Compound & Space group & System & Method & Remark & Result \\
\hline
VNbS$_4$(010) & Cmmm, #65 & d$_{slab}$ = 4.1 Å & PBE & doubtful: it includes the strain energy of another functional's geometry & surface energy σ 0.6 J/m^2 \\
In2AgAu5O4 & Pm & - & SevenNet-0 (machine-learned potential) & doubtful: the cell and its end members may not have kept one structure & ΔE$_{mix}$ vs. Pmma InAu$_3$O$_2$ and Pmma InAg$_3$O$_2$ -10.40 meV per atom \\
AlGaO$_3$(11$\bar{2}$0) & R3c, #161 & d$_{slab}$ = 9.8 Å & PBEsol & - & E$_{vac}$ − E$_{CBM}$ 4.8 eV \\
Li$_2$AgSn$_2$ & I4$_1$/amd, #141 & - & PBE+D3(BJ) & - & density of states N(E) averaged over approximately E$_F$ ± 0.2 eV 0.243 states/eV per atom \\